Computed values

* TiSi in Cmcm: r2SCAN average DOS within approximately ±0.2 eV of the Fermi level 0.360 states/eV per atom, mean Fermi velocity ⟨vF⟩ 3.450 10⁵ m/s